When a Sr-on-Ag substitution in AgZnGaTe3 (space group #8) is calculated with HSE06, the (+/0) thermodynamic transition level above the valence band edge is 0.96 eV and the (+/0) thermodynamic transition level below the conduction band edge is 0.01 eV.